Calculated properties

Compound  Symmetry  System  Theory  Remark  Result
ordered Cd0.25Mg0.75O  Cm  sheared by +1.8% between the [010] and [001] axes  MACE-MPA-0 (machine-learned potential)  -  strain energy per atom 0.427 meV per atom; shear stress σs 0.576 GPa
MoWS2Se2  P3m1  (0001)-plane biaxial strain: -3%  PET-MAD-S 1.6+D3(BJ) (machine-learned potential)  -  strain energy per atom 28.21 meV per atom; average in-plane stress (tensile positive) -7.974 GPa
ZnAlInO4  R3m  (0001)-plane biaxial strain: +1%  DFT-PBE  -  strain energy per atom 1.871 meV per atom; average in-plane stress (tensile positive) 2.557 GPa
SnSi2Ge3  I-4m2  (001)-plane biaxial strain: +1.5%  DFT (LDA)  -  strain energy per atom 4.020 meV per atom; average in-plane stress (tensile positive) 1.838 GPa
yttrium monoaluminate  Imma  -2.25% axial strain along [100] at fixed cross-section  PET-OMAD-S (machine-learned potential)  -  strain energy per atom 6.198 meV per atom; uniaxial stress σ (positive in tension) -8.989 GPa
SiO2  P6222  +1.5% uniaxial strain along [1-100], other dimensions held  DFT-PBEsol  -  strain energy per atom 1.705 meV per atom; uniaxial stress σ (positive in tension) 2.963 GPa
ordered Sn0.3Ge0.4Si0.3  Cm  biaxially strained by +3% in the (11-20) plane, cell otherwise fixed  revTPSS  -  strain energy per atom 20.11 meV per atom; average in-plane stress (tensile positive) 3.809 GPa
rhombohedral potassium metaniobate  R3m  biaxially strained by +2% in the (0001) plane, cell otherwise fixed  CHGNet 0.3.0 (machine-learned potential)  -  strain energy per atom 7.559 meV per atom; average in-plane stress (tensile positive) 4.135 GPa
BiRuO3  R3c  +1% biaxial strain in the (0001) plane  MACE-MPA-0 (machine-learned potential)  -  strain energy per atom 1.703 meV per atom; average in-plane stress (tensile positive) 2.141 GPa
ordered Hf0.25Zr0.75O2  Amm2  sheared by +1.8% between the [001] and [010] axes  PET-OMat-S (machine-learned potential)  -  strain energy per atom 0.163 meV per atom; shear stress σs 0.277 GPa
BiTaNa2O6  P4/mmm  +2% axial strain along [100] at fixed cross-section  DFT-PBEsol  -  strain energy per atom 5.598 meV per atom; uniaxial stress σ (positive in tension) 6.100 GPa
TiCrCN  R3m  (0001)-plane biaxial strain: -2%  PET-OMat-S (machine-learned potential)  not the ground state  strain energy per atom 8.810 meV per atom; average in-plane stress (tensile positive) -7.914 GPa
CdZn2O3  Cm  -1.5% uniaxial strain along [100]  DFT-PBEsol  -  strain energy per atom 0.897 meV per atom; uniaxial stress σ (positive in tension) -1.350 GPa
rutile (titanium(IV) oxide)  -  (100)-plane biaxial strain: -0.75%  GFN1-xTB (tight binding)  -  strain energy per atom 0.833 meV per atom; average in-plane stress (tensile positive) -1.899 GPa
GaIn3N3As  P3m1  sheared by +3% between the [0001] and [11-20] axes  PET-OMAD-S (machine-learned potential)  -  strain energy per atom 1.538 meV per atom; shear stress σs 0.947 GPa
TiSi2O6  C2  uniaxially strained by -2% along [010]  rigid-ion Morse (force field)  -  strain energy per atom 1.074 meV per atom; uniaxial stress σ (positive in tension) -1.211 GPa